First-principles data

Compound	Symmetry	System	Method	Result	expt.
Br₂HfS₂	C2/m	+4.5% biaxial strain parallel to (001), zero out-of-plane strain	GLLB-SC	calculated smallest direct gap 2.764 eV	-
BeCu₂GeSe₄	I4̄	-	DFT-LDA	volume 19.3 Å³ per atom	-
Ag₃Cd	P6₃/mmc	+1.5% (0001) biaxial strain	GGA-PBEsol	density of states within about 0.2 eV of the Fermi level 0.259 states/eV per atom; energy relative to the unstrained cell 3.276 meV/atom; mean in-plane stress, positive in tension 2.065 GPa	-
FSe₂	C2/m	-	DFT-LDA	volume 17.8 Å³ per atom	-
CoMo₃Rh₄	Cmm2	-	r2SCAN meta-GGA	density of states within about 0.2 eV of the Fermi level 1.031 states/eV per atom; shear modulus (Hill average) 106.2 GPa; Young's modulus (Hill average) 281.8 GPa; Poisson's ratio (Hill average) 0.327; longitudinal speed of sound in a polycrystal 6.065 km/s; transverse speed of sound in a polycrystal 3.075 km/s	-
Al₈Cu₃Ru	C222	-	GGA-PBEsol	density of states within about 0.4 eV of the Fermi level 0.404 states/eV per atom	-
Al₂CoCu	P4/mmm	-	SevenNet-l3i5 (machine-learned potential)	volume 12.4 Å³ per atom	-
F₃In	R3̄c	-0.75% (0001) biaxial strain	PBE0@PBE	calculated smallest direct gap 7.156 eV	unstrained F3In (R-3c): band gap 8.2 eV
MgCd4S3Se2	C2/m	-	HSE06 hybrid DFT	calculated band gap 0.93 eV	-
AgIn₂Zn	R3̄m	-	HSE06 hybrid DFT	formation energy 0.02 eV per atom	-
GaSb	Fm3̄m	-	r2SCAN+SOC	volume 23.7 Å³ per atom	-
Br₂Cl₂K₂Mg	I4/mmm	-	r2SCAN meta-GGA	volume 28.9 Å³ per atom	-